DFT results

GGA-PBEsol gives rhombohedral RbAgF2 (space group R-3m) an effective mass of electrons of 0.95 m₀.

r²SCAN+D3(BJ)-ATM gives Mg2ZrS2O2 (space group Cm) an effective mass of electrons of 1.52 m₀.

GGA-PBEsol gives tetragonal BaMgBiF (space group P4/nmm) an effective mass of electrons of 0.33 m₀.

r²SCAN+D4 gives rhombohedral GaBP2 (space group R3m) an effective mass of electrons of 0.31 m₀.

OFR2 predicts that Cs2Ag2TiTe4 (space group C222) has an effective mass of electrons of 0.77 m₀.

r²SCAN predicts that orthorhombic KLi2P (space group Pmmn) has an effective mass of electrons of 0.34 m₀.

GGA-PBEsol gives rhombohedral Sc2CdO4 (space group R3m) an effective mass of electrons of 0.45 m₀.

r²SCAN gives rhombohedral KAlS2 (space group R-3m) an effective mass of electrons of 0.41 m₀.

r²SCAN predicts that Hg3Zn3S4Se2 (space group P3m1) has an effective mass of electrons of 0.08 m₀.

GGA-PBEsol predicts that BeCdHgS3 (space group Cm) has an effective mass of electrons of 0.15 m₀.

HSE03 predicts that cubic SrHfIrAl (space group F-43m) has an effective mass of electrons of 0.73 m₀.

r²SCAN predicts that orthorhombic RbNaAuAs (space group Ama2) has an effective mass of electrons of 0.41 m₀.